Compound	System	Method	Remark	Result
aqueous cleavage of the Si-H bond of Si(OSiH3)3-H (a cluster model of silicon's native oxide) by HF2⁻ with NH4⁺	associative route in 1 M pre-associated etchant with 3 extra explicit solvent waters	ωB97M-V/C-PCM//B3LYP-D4	this method missed its lab check	maximum Gibbs energy rise from the reactants or any minimum to a later transition state at 25 °C 84.6 kJ mol⁻¹; log10(k_Eyring/s⁻¹) per bond at 25 °C with 1 mol/L pre-associated etchant -2.0
the aqueous cleavage of the Si-N bond of Si(SiH3)(NH2)2-NHSiH3 (a cluster model of silicon-rich nitride) by HF	3 further explicit waters, etchant at 1 mol/L, an alternative to the lowest path found, associative path	LC-ωPBE-D3(BJ)/SMD//B3LYP-D4	this method missed its lab check; ωB97M-V's Si-N barriers are far below those from measured etch rates	maximum Gibbs energy rise from the reactants or any minimum to a later transition state at 25 °C 71.5 kJ mol⁻¹
breaking of the Si-N bond in a cluster model of SiCN, Si(OH)3-N(CH3)2, on reaction with HF in the aqueous phase	plus 3 explicit H2O, etchant conc. 1 M, proceeding associatively	ωB97M-V/C-PCM//B3LYP-D4	this method missed its lab check; ωB97M-V's Si-N barriers are far below those from measured etch rates	maximum Gibbs energy rise from the reactants or any minimum to a later transition state at 25 °C 17.6 kJ mol⁻¹; log10 of the pseudo-first-order Eyring rate constant per bond in s⁻¹ at 25 °C and 1 mol/L etchant 9.7
aqueous cleavage of the Ge-O bond of Ge(OH)3-OSiH3 (a cluster model of SiGe's oxide) by acetic acid	plus 3 explicit H2O, etchant conc. 1 M, proceeding associatively	r2SCAN-D4/SMD//B3LYP-D4	this method missed its lab check	maximum Gibbs energy rise from the reactants or any minimum to a later transition state at 25 °C 46.0 kJ mol⁻¹; log10 of the pseudo-first-order Eyring rate constant per bond in s⁻¹ at 25 °C and 1 mol/L etchant 4.7
the aqueous cleavage of the Si-O bond of SiF2-O in the ring SiF2O(SiH2O)2 (a cluster model of strained SiO2) by water (helped by H3PO4)	3 further explicit waters, etchant at 1 mol/L, associative path	r2SCAN-D4/SMD//B3LYP-D4	this method missed its lab check	maximum Gibbs energy rise from the reactants or any minimum to a later transition state at 25 °C 47.1 kJ mol⁻¹; log10 of the pseudo-first-order Eyring rate constant per bond in s⁻¹ at 25 °C and 1 mol/L etchant 4.5
reaction [In(OH)3–NH2]⁻(aq) + HF(aq) (In–N cleavage, cluster model of InN in alkali)	3 extra explicit H2O, [etchant] = 1 M, incoming ligand coordinates to the metal first	DLPNO-CCSD(T)/CBS//B3LYP-D4 plus ωB97M-V/SMD solvation	this method missed its lab check; the metal has fewer neighbors than in many solids, so may react far more easily than its film; the metal may hold too few waters; ωB97M-V's barriers on metals are below measured ones	maximum Gibbs energy rise from the reactants or any minimum to a later transition state at 25 °C 37.1 kJ mol⁻¹; log10 of the pseudo-first-order Eyring rate constant per bond in s⁻¹ at 25 °C and 1 mol/L etchant 6.3
aqueous cleavage of the B-N bond of B(OH)2-NHB(NH2)2 (a cluster model of boron nitride) by HF	plus 3 explicit H2O, etchant conc. 1 M, proceeding associatively	ωB97M-V/SMD//B3LYP-D4	this method missed its lab check	maximum Gibbs energy rise from the reactants or any minimum to a later transition state at 25 °C 59.5 kJ mol⁻¹; log10 of the pseudo-first-order Eyring rate constant per bond in s⁻¹ at 25 °C and 1 mol/L etchant 2.4; common logarithm of the per-bond second-order rate constant k2 in L mol⁻¹ s⁻¹ (Eyring theory, 25 °C, infinite dilution) 2.4
aqueous cleavage of the Ti-N bond of Ti(OH)3-NHTi(OH)3 (a cluster model of the oxidised surface of a nitride of Ti) by NH2OH (by its O)	3 extra explicit H2O, [etchant] = 1 M, incoming ligand coordinates to the metal first	ωB97M-V/SMD//B3LYP-D4	this method missed its lab check; rough, as its top isn't a saddle; the metal has fewer neighbors than in many solids, so may react far more easily than its film; the metal may hold too few waters; ωB97M-V's barriers on metals are below measured ones; forms with a further bridge, which can be much lower, were left out	maximum Gibbs energy rise from the reactants or any minimum to a later transition state at 25 °C 32.3 kJ mol⁻¹; log10 of the pseudo-first-order Eyring rate constant per bond in s⁻¹ at 25 °C and 1 mol/L etchant 7.1
Si–N bond cleavage by F⁻ in the silicon nitride cluster model Si(NH2)2(OH)-N(SiH3)2 in aqueous solution	plus 3 explicit H2O, etchant conc. 1 M, proceeding associatively	LC-ωPBE-D3(BJ)/SMD//B3LYP-D4	this method missed its lab check; ωB97M-V's Si-N barriers are far below those from measured etch rates	maximum Gibbs energy rise from the reactants or any minimum to a later transition state at 25 °C 98.9 kJ mol⁻¹; log10 of the pseudo-first-order Eyring rate constant per bond in s⁻¹ at 25 °C and 1 mol/L etchant -4.5
the aqueous cleavage of the Si-H bond of SiH(SiH3)2-H (a cluster model of silicon) by H3PO4	3 further explicit waters, etchant at 1 mol/L, direct path with no adduct	r2SCAN-D4/SMD//B3LYP-D4	this method missed its lab check	maximum Gibbs energy rise from the reactants or any minimum to a later transition state at 25 °C 99.7 kJ mol⁻¹; log10 of the pseudo-first-order Eyring rate constant per bond in s⁻¹ at 25 °C and 1 mol/L etchant -4.7
F⁻-induced Ge–Si bond scission in the SiGe model cluster Ge(SiH3)2F-SiH3 in water	microsolvated by 3 additional H2O, c(etchant) = 1 mol/L, direct path without an adduct	ωB97M-V/C-PCM//B3LYP-D4	this method missed its lab check; ωB97M-V's barriers for Ge and SiGe are far above those from measured etch rates	maximum Gibbs energy rise from the reactants or any minimum to a later transition state at 25 °C 138.6 kJ mol⁻¹; log10 of the pseudo-first-order Eyring rate constant per bond in s⁻¹ at 25 °C and 1 mol/L etchant -11.5
aqueous cleavage of the Si-N bond of Si(NH2)2F-NHSiH3 (a cluster model of silicon nitride) by water (helped by NH4⁺)	plus 3 explicit H2O, etchant conc. 1 M, proceeding associatively	LC-ωPBE-D3(BJ)/SMD//B3LYP-D4	this method missed its lab check; ωB97M-V's Si-N barriers are far below those from measured etch rates	maximum Gibbs energy rise from the reactants or any minimum to a later transition state at 25 °C 47.8 kJ mol⁻¹; log10 of the pseudo-first-order Eyring rate constant per bond in s⁻¹ at 25 °C and 1 mol/L etchant 4.4